Q: What does rev-vdW-DF2 give for Si-terminated MnP-type RhSi(011) with one Si atom replaced by Pt at a depth of 2.6 Å (axis convention b < a < c) (remark: this method missed its lab check on pure metals)?
A: The substitutional formation energy E_form (Pt supplied by solid platinum, Si removed to solid silicon) is 2.91 eV and the E_seg (vs. equivalent site 4.2 Å deep, negative when this site is preferred) is -0.11 eV.

Q: What does RPBE on rescaled rev-vdW-DF2 geometries give for a substitutional N atom in the top layer of Ru(10-10) (optimized geometry has N off its nominal site) (remark: the same calculation in rev-vdW-DF2 missed its lab check on pure metals; metastable, as the impurity lies lower away from the site)?
A: The substitutional impurity formation energy (μ_N set by gaseous NH3 minus 3/2 H2, μ_Ru by bulk solid Ru) is 1.72 eV and the E_seg (vs. equivalent site 4.6 Å deep, negative when this site is preferred) is -2.59 eV.

Q: What does BEEF-vdW on rescaled rev-vdW-DF2 geometries give for O substituting for one Rh atom 4.5 Å beneath the stepped Rh(211) surface (optimized geometry has O off its nominal site) (remark: the same calculation in rev-vdW-DF2 missed its lab check on pure metals)?
A: The substitutional formation energy E_f (μ_O from gaseous H2O minus H2, μ_Rh from bulk solid Rh) is 3.61 eV.

Q: What does r2SCAN+rVV10 on rescaled rev-vdW-DF2 geometries give for Ti in place of one Si atom in the top plane of the Ni/Si-terminated NiSi(010) surface (axes b < a < c) (remark: the same calculation in rev-vdW-DF2 missed its lab check on pure metals)?
A: The substitutional formation energy E_form (Ti supplied by solid titanium, Si removed to solid silicon) is 0.10 eV and the E_seg (vs. equivalent site 5.0 Å deep, negative when this site is preferred) is -0.63 eV.

Q: What does BEEF-vdW on rescaled rev-vdW-DF2 geometries give for Ge in place of one Mo atom 0.1 Å below the Mo/Si-terminated tetragonal MoSi2(110) surface (remark: the same calculation in rev-vdW-DF2 missed its lab check on pure metals)?
A: The substitutional formation energy E_form (Ge supplied by solid germanium, Mo removed to solid molybdenum) is 1.69 eV and the E_seg (vs. equivalent site 4.6 Å deep, negative when this site is preferred) is -3.39 eV.

Task: estimate the RPBE on rescaled rev-vdW-DF2 geometries result for the RhAl(110) slab with one Br atom substituted at the Rh site 4.3 Å below its Al/Rh-terminated surface (remark: the same calculation in rev-vdW-DF2 missed its lab check on pure metals).
Answer: Br_Rh defect formation energy with chemical potentials fixed by gas-phase HBr minus ½ H2 for Br and the elemental solid for Rh 6.40 eV

Task: estimate the BEEF-vdW on rescaled rev-vdW-DF2 geometries result for Ag in place of one Ti atom 1.8 Å below the Si-terminated C54-TiSi2(111) surface (axes a < b < c, Ag relaxes off the site) (remark: the same calculation in rev-vdW-DF2 missed its lab check on pure metals; the clean surface is partly reconstructed).
Answer: substitutional formation energy E_form (Ag supplied by solid silver, Ti removed to solid titanium) 2.44 eV and E_seg (vs. equivalent site 4.7 Å deep, negative when this site is preferred) -1.17 eV

Task: estimate the BEEF-vdW on rescaled rev-vdW-DF2 geometries result for a substitutional S atom in the top layer of Mo(100) (remark: the same calculation in rev-vdW-DF2 missed its lab check on pure metals; run without spin, though it may be magnetic; metastable, as the impurity lies lower away from the site).
Answer: substitutional formation energy E_f (μ_S from gaseous H2S minus H2, μ_Mo from bulk solid Mo) -1.92 eV and E_seg (vs. equivalent site 4.6 Å deep, negative when this site is preferred) -3.76 eV

Q: What does r2SCAN+rVV10 on rescaled rev-vdW-DF2 geometries give for a substitutional Ru atom in the top layer of Ir(111) (remark: the same calculation in rev-vdW-DF2 missed its lab check on pure metals)?
A: The substitutional formation energy E_form (Ru supplied by solid ruthenium, Ir removed to solid iridium) is 0.09 eV and the E_seg (vs. equivalent site 4.4 Å deep, negative when this site is preferred) is 0.28 eV.

Task: estimate the BEEF-vdW on rescaled rev-vdW-DF2 geometries result for Ge in place of one W atom 4.6 Å below the W(100) surface (remark: the same calculation in rev-vdW-DF2 missed its lab check on pure metals).
Answer: substitutional formation energy E_form (Ge supplied by solid germanium, W removed to solid tungsten) 1.59 eV

Task: estimate the BEEF-vdW on rescaled rev-vdW-DF2 geometries result for Ni in place of one Al atom 2.5 Å below the Al/Sc-terminated Al3Sc(111) surface (remark: the same calculation in rev-vdW-DF2 missed its lab check on pure metals).
Answer: substitutional incorporation energy of Ni from its ferromagnetic elemental solid, with the displaced Al placed in solid Al 0.15 eV and E_seg (vs. equivalent site 4.9 Å deep, negative when this site is preferred) 0.18 eV

Q: What does r2SCAN+rVV10 on rescaled rev-vdW-DF2 geometries give for the Ti5Si3(0001) slab with one I atom substituted at the Ti site 3.8 Å below its Si/Ti-terminated surface (remark: the same calculation in rev-vdW-DF2 missed its lab check on pure metals; the slab may have a lower magnetic state)?
A: The I_Ti defect formation energy with chemical potentials fixed by gas-phase HI minus ½ H2 for I and the elemental solid for Ti is 5.96 eV.

Q: What does RPBE on rescaled rev-vdW-DF2 geometries give for Ge in place of one Al atom 2.9 Å below the Al-terminated NiAl(100) surface (remark: the same calculation in rev-vdW-DF2 missed its lab check on pure metals; the clean slab may be magnetic)?
A: The substitutional formation energy E_form (Ge supplied by solid germanium, Al removed to solid aluminum) is 1.17 eV.

Q: What does rev-vdW-DF2 give for substitutional Ag at the Ta site 3.3 Å below the Si-terminated TaSi2(10-12) surface (remark: this method missed its lab check on pure metals)?
A: The substitutional formation energy E_form (Ag supplied by solid silver, Ta removed to solid tantalum) is 3.21 eV and the E_seg (vs. equivalent site 4.2 Å deep, negative when this site is preferred) is -0.43 eV.

Q: What does RPBE on rescaled rev-vdW-DF2 geometries give for In substituting for one Pd atom at a depth of 3.9 Å in Pd(100) (remark: the same calculation in rev-vdW-DF2 missed its lab check on pure metals)?
A: The substitutional impurity formation energy (μ_In set by gaseous InH3 minus 3/2 H2, μ_Pd by bulk solid Pd) is -3.58 eV.

Q: What does RPBE on rescaled rev-vdW-DF2 geometries give for one H atom replacing one Si atom 4.6 Å under the Si-terminated (111) face of NiSi2 (H sits at the side of the vacancy, whose formation is included) (remark: the same calculation in rev-vdW-DF2 missed its lab check on pure metals)?
A: The substitution energy (H taken from gaseous ½ H2, Si returned to solid Si) is 1.14 eV.

Q: What does RPBE on rescaled rev-vdW-DF2 geometries give for Sb in place of one Si atom 1.9 Å below the Si-terminated PtSi(011) surface (axes b < a < c) (remark: the same calculation in rev-vdW-DF2 missed its lab check on pure metals; run without spin, though it may be magnetic; metastable, as the impurity lies lower away from the site)?
A: The substitutional impurity formation energy (μ_Sb set by gaseous SbH3 minus 3/2 H2, μ_Si by bulk solid Si) is 0.35 eV and the E_seg (vs. equivalent site 5.1 Å deep, negative when this site is preferred) is -0.18 eV.

Task: estimate the RPBE on rescaled rev-vdW-DF2 geometries result for Zn in place of one Al atom in the top plane of the Al/Ir-terminated IrAl(110) surface (remark: the same calculation in rev-vdW-DF2 missed its lab check on pure metals).
Answer: substitutional formation energy E_form (Zn supplied by solid zinc, Al removed to solid aluminum) 1.06 eV and E_seg (vs. equivalent site 4.4 Å deep, negative when this site is preferred) -0.30 eV

Q: What does BEEF-vdW on rescaled rev-vdW-DF2 geometries give for substitutional Cu at the Ru site 2.2 Å below the Ru/Si-terminated (110) surface of CsCl-type RuSi (remark: the same calculation in rev-vdW-DF2 missed its lab check on pure metals)?
A: The substitutional formation energy E_form (Cu supplied by solid copper, Ru removed to solid ruthenium) is 1.74 eV and the E_seg (vs. equivalent site 4.2 Å deep, negative when this site is preferred) is -0.54 eV.

Q: What does BEEF-vdW on rescaled rev-vdW-DF2 geometries give for I in place of one Si atom 0.4 Å below the Si-terminated NbSi2(10-12) surface (I relaxes off the site) (remark: the same calculation in rev-vdW-DF2 missed its lab check on pure metals)?
A: The I_Si defect formation energy with chemical potentials fixed by gas-phase HI minus ½ H2 for I and the elemental solid for Si is -1.18 eV and the E_seg (vs. equivalent site 4.1 Å deep, negative when this site is preferred) is -4.55 eV.

Q: What does PBEsol on r2SCAN geometries give for substitutional La on the W site in amorphous WN (site-averaged) (remark: not checked against measurements; a learned potential made the glass)?
A: The substitutional energy with respect to bulk lanthanum and bulk tungsten is -0.70 eV.

Q: What does BEEF-vdW on rescaled rev-vdW-DF2 geometries give for Hf in place of one Si atom 2.5 Å below the Si-terminated tetragonal WSi2(112) surface (remark: the same calculation in rev-vdW-DF2 missed its lab check on pure metals)?
A: The substitutional formation energy E_form (Hf supplied by solid hafnium, Si removed to solid silicon) is 1.06 eV and the E_seg (vs. equivalent site 4.4 Å deep, negative when this site is preferred) is -0.25 eV.

Task: estimate the BEEF-vdW on rescaled rev-vdW-DF2 geometries result for one Zn atom replacing one Si atom 3.2 Å under the Si-terminated (110) face of Mo3Si (remark: the same calculation in rev-vdW-DF2 missed its lab check on pure metals).
Answer: substitutional formation energy E_form (Zn supplied by solid zinc, Si removed to solid silicon) 1.18 eV

Task: estimate the RPBE on r2SCAN geometries result for substitutional Ir on the Ta site in amorphous Ta4N5 (site-averaged) (remark: not checked against measurements; a learned potential made the glass).
Answer: substitutional energy with respect to bulk iridium and bulk tantalum 2.21 eV